HSE06 gives Ga3Pd4Ge (R3) a DOS within ~0.4 eV of E_F of 0.189 states/eV per atom. HSE06 gives TiIrRhGa (I-4m2) a DOS within ~0.4 eV of E_F of 0.209 states/eV per atom. r²SCAN+D3(BJ) predicts that Cu2PS4(101) surface (I-42m) (t_film = 13.8 Å) has an E_vac − E_F of 5.9 eV. HISS gives substitutional bismuth on the selenium site (BiSe) (site 1 of 4) in WNbSe2Te2 (Cm) (doped with 25% bismuth) (remark: doubtful: the average over energy may be far from the value at the Fermi level itself, and can even change the other way) a DOS within ~0.4 eV of E_F of 0.397 states/eV per atom. PET-MAD-S 1.6 (machine-learned potential) gives substitutional phosphorus on the nitrogen site (PN) (4-fold site) in Hf2SrN3 (C2/m) (1 out of 15) a substitutional energy of 2.6 eV. LDA predicts that the (100) surface of TiCoGe2 (P4/nmm) (5.5 Å film) (remark: doubtful: it includes the strain energy of another functional's geometry) has a surface energy γ of 2.1 J m⁻². PBEsol predicts that substitutional tin on the zinc site (SnZn) in ilmenite-type zinc metagermanate (1 out of 8) has a substitutional energy of 2.3 eV. MS-B86bl predicts that a neutral H interstitial in BeZnTe2 (P-4m2) (32-atom cell, from the pure elements) (remark: doubtful: it includes the strain energy of another functional's geometry) has a ΔE_f of 1.9 eV. HSEsol gives substitutional carbon on the nitrogen site (CN) (next to 4 Ti and 2 Zr) in Ti3ZrN4 (I4/mmm) (1 out of 16) a DOS within ~0.4 eV of E_F of 0.290 states/eV per atom. rev-vdW-DF2 predicts that SnTe2 (tin ditelluride) (P-3m1) has a DOS within ~0.2 eV of E_F of 0.614 states/eV per atom and a mean carrier speed at the Fermi energy of 8.404 10⁵ m/s. r²SCAN gives Y3GeTe2(10-10) surface (P-3m1) (t_film = 11.0 Å) a nearest-neighbor distance averaged over all atoms of 2.905 angstrom, a vertical distance between the film's topmost and bottommost nuclei of 10.05 angstrom and a minimum distance between any two atoms of 2.749 angstrom. BEEF-vdW predicts that a neutral missing carbon atom (VC) (site 1 of 3) in Nb4TaC5 (R-3m) (simulation box of 40 atoms) has a DOS within ~0.4 eV of E_F of 0.384 states/eV per atom.